Cl-terminated Ge dangling bond (Ge2O≡Ge-Cl) near the HfO₂/Ge(001) interface, 0.3 Å inside the Ge from interface 2, where its bottom (001) surface meets HfO₂ by DFT-HSE06 (remark: one site in one model; the site was built around H, so may be tight; a lower structure may be missing; not checked against measurements) => E_bind of Cl (isolated-atom reference, positive = stable against loss of the atom), same charge 0 with and without the atom 2.20 eV, Cl binding energy with respect to the isolated atom, Fermi energy at the valence-band edge of Ge (positive if binding is favourable) 2.20 eV, Cl detachment energy to a free atom (electron chemical potential at Ge midgap, positive if bound) 1.90 eV, energy gained on binding a free chlorine atom when the Fermi level lies at the conduction band minimum of germanium 1.56 eV
single nitrogen solute atom on a substitutional site 4.2 Å below the (0001) surface of ruthenium, N does not stay on-site when relaxed by BEEF-vdW on rescaled rev-vdW-DF2 geometries (remark: the same calculation in rev-vdW-DF2 missed its lab check on pure metals) => substitution energy of N for Ru (N referenced to gas-phase NH₃ minus 3/2 H₂, Ru to solid Ru) 4.20 eV
decomposition step of surface-bound cyclic CCCH₂CHCCHCHCH₂ to cyclic CCCH₂CHCCCHCH₂ plus adsorbed H on Rh(211) by optB88-vdW//rev-vdW-DF2 (remark: not checked against measurements) => reaction energy at infinite separation of the adsorbed species -0.30 eV
SiH₃(NiPr₂) precursor or reactant on an unpassivated monoclinic ZrO₂(1̄11) surface, 0.75 intact molecules per nm² by rev-vdW-DF2//r2SCAN+rVV10 (remark: not checked against measurements) => adsorption energy, negative when adsorption is favourable -0.87 eV
low-density a-InGaZnO₄ (ρ = 5.53 g/cm³), Zn atom (bonded to 4 O; 3.52 Å from the defect) at an O vacancy (charge +2; the missing O was bonded to 3 In and 1 Zn; nearest metals In at 2.2 Å, In at 2.4 Å, In at 2.8 Å, In at 3.3 Å and Zn at 3.5 Å) by HSE06 on r2SCAN geometries (remark: such values missed their lab check; a learned potential made the glass; includes a lasting rearrangement of the glass; the sign means little, as η is near 1) => ⁶⁷Zn C_Q -22.4 MHz
amorphous HfO2, one Ar atom, at one cell's bottleneck, in a ring of 4 Hf and 4 O atoms, centred 2.03 Å from the nearest atom of the undisturbed glass, closest contact Ar to O 2.41 Å by r2SCAN+rVV10 (remark: not checked against measurements; a learned potential made the glass; bonds of the glass change; a lower path may be missing) => activation energy for permeation, from the gas phase to the top of the easiest path through the glass 4.18 eV, energy barrier for diffusion along the easiest path through the glass (highest point minus lowest-energy site) 2.76 eV, zero-point vibrational energy correction to the permeation barrier height 0.04 eV
a-Si₃N₄ with 4.3 NH₂/nm² and 4.3 NH/nm², reaction benzaldehyde → C7H6O* (in which the surface's Si-N bond parts), A = 1.16 nm² per cell by ωB97M-V//r2SCAN+rVV10 (remark: not checked against measurements; its edge-sharing tetrahedra may be unusually reactive; one patch of a glass that a learned potential made; the slab has a lower form) => energy change from isolated reactants to adsorbed products, surface annealed -1.54 eV
3C-GaP, vanadium substituting for Ga, neutral defect with 2 unpaired electrons by DFT-PBEsol (remark: from a small supercell, whose images affect the defect strongly) => direction-independent on-site spring constant k of vanadium 13.5 eV/Å²